First-principles data

* monoclinic CsSiHSe (C2/m): r2SCAN+rVV10 volumetric mass density 3.84 g/cm3, E_coh 3.38 eV/atom
* monoclinic Ca₂V₂O₇ (C2/m): DFT (r2SCAN) volumetric mass density 3.02 g/cm3, signed distance to the hull of all other phases (positive above) -47 meV atom⁻¹, E_coh 6.05 eV/atom
* cubic Pb₃HgF₈ (Pm3̄m): DFT (r2SCAN) volumetric mass density 8.20 g/cm3, signed distance to the hull of all other phases (positive above) 2 meV atom⁻¹, E_coh 3.65 eV/atom
* tetragonal ZrOS (P4/nmm): DFT (r2SCAN) volumetric mass density 5.60 g/cm3, E_coh 6.60 eV/atom; vs measured: ZrOS (phase not stated): density = 4.87 g/cm³
* tetragonal Zr₃Rh₄Cd₂ (I4/mmm): r2SCAN+rVV10 volumetric mass density 9.56 g/cm3, signed distance to the hull of all other phases (positive above) 29 meV atom⁻¹, E_coh 5.54 eV/atom, N(E_F) 0.53 per eV per atom
* monoclinic Sm₂Bi₄O₉ (P2): DFT (r2SCAN) volumetric mass density 8.84 g/cm3, signed distance to the hull of all other phases (positive above) 26 meV atom⁻¹
* Cs3NaW2O8 (P-4): DFT (r2SCAN) volumetric mass density 4.23 g/cm3, signed distance to the hull of all other phases (positive above) 64 meV atom⁻¹, E_coh 5.29 eV/atom
* hexagonal Pd₂ZrAl (P6₃/mmc): DFT (r2SCAN) volumetric mass density 8.05 g/cm3, signed distance to the hull of all other phases (positive above) -18 meV atom⁻¹, E_coh 5.23 eV/atom, N(E_F) 0.68 per eV per atom
* cubic ordered Zr₀.₅Ti₀.₅Co (Fm3̄m): DFT (r2SCAN) volumetric mass density 7.12 g/cm3, signed distance to the hull of all other phases (positive above) 40 meV atom⁻¹, E_coh 5.28 eV/atom, N(E_F) 0.54 per eV per atom
* tetragonal AcRu₄B₄ (P4₂/n): DFT (r2SCAN) volumetric mass density 9.58 g/cm3, signed distance to the hull of all other phases (positive above) 24 meV atom⁻¹, E_coh 6.41 eV/atom, N(E_F) 0.65 per eV per atom
* tetragonal ThCo₂GaGe (I4mm): DFT (r2SCAN) volumetric mass density 9.60 g/cm3, E_coh 4.90 eV/atom, N(E_F) 0.412 per eV per atom
* monoclinic MnV₂O₇ (C2): r2SCAN+U volumetric mass density 3.59 g/cm3, signed distance to the hull of all other phases (positive above) 30 meV atom⁻¹
* monoclinic La₂W₂C₃ (C2/m): DFT (r2SCAN) volumetric mass density 9.79 g/cm3, signed distance to the hull of all other phases (positive above) 24 meV atom⁻¹, E_coh 6.90 eV/atom, N(E_F) 0.33 per eV per atom
* monoclinic Ba₂BiSbO₆: DFT (r2SCAN) volumetric mass density 7.41 g/cm3, signed distance to the hull of all other phases (positive above) -42 meV atom⁻¹, E_coh 4.83 eV/atom
* ZnMo6S8 (P1): DFT (r2SCAN) volumetric mass density 5.40 g/cm3, signed distance to the hull of all other phases (positive above) 18 meV atom⁻¹, E_coh 4.71 eV/atom, N(E_F) 0.59 per eV per atom
* Y3InO6 (Ia-3): DFT (r2SCAN) volumetric mass density 5.47 g/cm3, signed distance to the hull of all other phases (positive above) 30 meV atom⁻¹, E_coh 6.52 eV/atom
* triclinic HgVO₃ (P1̄): r2SCAN+rVV10 volumetric mass density 7.09 g/cm3, signed distance to the hull of all other phases (positive above) -22 meV atom⁻¹, E_coh 4.76 eV/atom
* rhombohedral BaCu₄As₂ (R3̄m): DFT (r2SCAN) volumetric mass density 7.18 g/cm3, signed distance to the hull of all other phases (positive above) 47 meV atom⁻¹, E_coh 3.73 eV/atom, N(E_F) 0.22 per eV per atom
* double perovskite Ba₂MgTeO₆: DFT (r2SCAN) volumetric mass density 6.44 g/cm3, E_coh 5.03 eV/atom
* monoclinic LaBi₂SbO₆ (P2/c): DFT (r2SCAN) volumetric mass density 7.06 g/cm3, signed distance to the hull of all other phases (positive above) 39 meV atom⁻¹, E_coh 4.75 eV/atom
* rhombohedral RbBiRh₂O₆ (R3̄): DFT (r2SCAN) volumetric mass density 5.65 g/cm3, E_coh 4.29 eV/atom
* orthorhombic NbRuAs (Pnma): DFT (r2SCAN) volumetric mass density 9.72 g/cm3, signed distance to the hull of all other phases (positive above) 42 meV atom⁻¹, E_coh 5.75 eV/atom, N(E_F) 0.24 per eV per atom
* L12 Pt₃Sn (Pm3̄m): DFT (r2SCAN) volumetric mass density 17.92 g/cm3, E_coh 5.47 eV/atom, N(E_F) 0.303 per eV per atom
* monoclinic Cd₄SiSe₆ (Cc): r2SCAN+rVV10 volumetric mass density 5.52 g/cm3, signed distance to the hull of all other phases (positive above) -15 meV atom⁻¹, E_coh 3.08 eV/atom; vs measured: density = 5.543 g/cm³ (monoclinic, calculated from X-ray cell)
* tetragonal YAgPo₂ (P4̄2₁m): r2SCAN+rVV10 volumetric mass density 8.16 g/cm3, signed distance to the hull of all other phases (positive above) 40 meV atom⁻¹, E_coh 3.91 eV/atom
* Na5Ba2LaO6 (Cm): DFT (r2SCAN) volumetric mass density 4.29 g/cm3, signed distance to the hull of all other phases (positive above) 46 meV atom⁻¹, E_coh 4.33 eV/atom
* rhombohedral ordered Cs₀.₅Li₀.₅YO₂ (R3m): DFT (r2SCAN) volumetric mass density 5.08 g/cm3, E_coh 5.65 eV/atom
* monoclinic Mg₃AlP₃ (P2/m): DFT (r2SCAN) volumetric mass density 2.12 g/cm3, E_coh 3.45 eV/atom
* rhombohedral CaYS₂ (R3̄m): DFT (r2SCAN) volumetric mass density 3.67 g/cm3, signed distance to the hull of all other phases (positive above) 18 meV atom⁻¹, E_coh 5.37 eV/atom, N(E_F) 0.33 per eV per atom
* rhombohedral Al₃IrO₆ (R3): DFT (r2SCAN) volumetric mass density 6.70 g/cm3, signed distance to the hull of all other phases (positive above) 131 meV atom⁻¹, E_coh 6.06 eV/atom
* monoclinic ZrTe₂Se (P2₁/m): r2SCAN+rVV10 volumetric mass density 6.31 g/cm3, signed distance to the hull of all other phases (positive above) 42 meV atom⁻¹, E_coh 4.39 eV/atom, N(E_F) 0.14 per eV per atom
* LiCaPtBi (F-43m): DFT (r2SCAN) volumetric mass density 9.19 g/cm3, signed distance to the hull of all other phases (positive above) 140 meV atom⁻¹, E_coh 3.63 eV/atom, N(E_F) 0.08 per eV per atom